First-principles data

Q: What does N12 give for Ba2 Bi2 O5 [P21/c, #14] (pressure: 4.5 GPa)?
A: The me* is 0.59 m_0.

Task: estimate the r2SCAN result for Ga2CS [P-4m2] (on the lattice of Al2CS).
Answer: me* 0.27 m_0

Task: estimate the PBEsol result for CdPb3S3Se [R3m].
Answer: me* 0.23 m_0

Task: estimate the rMGGAC result for RbLaSe2 [R-3m].
Answer: me* 0.64 m_0

Q: What does PBEsol give for Ba1 Hf1 S4 Sr1 [Cmmm, #65] (+1% biaxial (001) strain at constant perpendicular cell length) (remark: doubtful)?
A: The me* is 0.23 m_0.

Task: estimate the mBJ result for Zn4InAlO7 [P63/mmc].
Answer: me* 0.40 m_0

Q: What does LMBJ give for Cs2 O2 Pd1 [Immm, #71] (keeping the Rb2PdO2 lattice)?
A: The me* is 1.08 m_0.

Q: What does SCAN give for Mg2 N3 P1 [Cmc21, #36] ((100) plane strained biaxially by +2.4%)?
A: The me* is 0.38 m_0.

Q: What does HSE06 give for Cd2 S3 Te1 Zn2 [Cm, #8]?
A: The me* is 0.16 m_0.

Q: What does N12 give for wurtzite-kesterite Ag2ZnSiS4?
A: The me* is 0.23 m_0.

Task: estimate the PBEsol result for wurtzite zinc(II) selenide (under uniaxial strain of +3% in the [11-20] direction).
Answer: me* 0.09 m_0
As measured, unstrained ZnSe (phase not stated) has an electron mass of 0.17 m_e (300 K, zincblende and wurtzite not distinguished).

Q: What does r2SCAN+D3(BJ) give for α-tetrathiafulvalene (C6H4S4) [P21/c, #14] ((001) plane strained biaxially by +1.5%) (remark: doubtful)?
A: The me* is 1.43 m_0.

Task: estimate the rev-vdW-DF2 result for Cl1 Lu1 Se1 [Pmmn, #59] (remark: doubtful).
Answer: me* 0.54 m_0

Q: What does r2SCAN give for Bi1 Na1 O6 Pb1 Ti1 [F-43m, #216]?
A: The me* is 0.35 m_0.

Q: What does M06-SX give for Ag2 Mg1 Se4 Zr1 [I-4, #82]?
A: The me* is 0.65 m_0.

Task: estimate the PBEsol result for Ga2Al3N5 [Imm2].
Answer: me* 0.25 m_0